According to r2SCAN, Pb substituting for W in W2B (space group I4/mcm) (6.25% Pb) has a DOS near EF (about ±0.4 eV) of 0.472 states/eV per atom. At the r2SCAN level, a Pt3Ni5(110) slab (space group No. 123) (thickness t = 3.8 Å) shows a spin polarisation near the Fermi level of -65.28 % and a maximum site-projected spin moment of 1.165 Bohr magnetons. At the HSE06 level, a Sc6O5(010) slab (space group No. 12) (thickness t = 14.1 Å) (remark: doubtful: it includes the strain energy of another functional's geometry) shows a surface energy σ of 1.4 J m⁻². At the MACE-MPA-0 (machine-learned potential) level, Pt6Ni5P (space group No. 71) shows an E_f of -0.1 eV per atom. At the PBEsol level, Te substituting for Sb in Al2AsSb (space group R-3m) (1 in 13) shows a DOS near EF (about ±0.4 eV) of 0.348 states/eV per atom. At the WC level, V substituting for Zr in a sheet of ZrS2 (25% V) shows a total magnetic moment per cell of 1 Bohr magnetons and a maximum site-projected spin moment of 0.990 Bohr magnetons. At the TM level, Al substituting for Sc in rock-salt ScSe (space group Fm-3m) (1 in 16) shows a DOS near EF (about ±0.4 eV) of 0.549 states/eV per atom. According to r2SCAN+SOC, neutral v_{Sr} in SrPd2Bi (space group No. 166) (32-atom cell, μi = μi(pure element)) (remark: doubtful: it includes the strain energy of another functional's geometry) has a formation enthalpy of 3.3 eV. At the MS-B86bl level, dysprosium aluminate perovskite shows a maximum site-projected spin moment of 4.805 Bohr magnetons. As measured, it has an ordered moment of 9.2 μB (orthorhombic perovskite, for Dy). At the r2SCAN level, V3Co4Ga (space group Fmmm) shows a spin polarisation near the Fermi level of 87.46 % and a maximum site-projected spin moment of 1.307 Bohr magnetons. According to HSE06, a Ti6Ni2N(100) slab (space group No. 12) (thickness t = 20.1 Å) has an electron work function of 4.7 eV. At the PBEsol level, tetragonal yttrium dicarbide (space group No. 139) shows a cell parameter a of 3.622 Å and a cell length c of 6.154 Å. Experiment gives it a = 3.66, c = 6.169 Å (tetragonal, CaC2 type).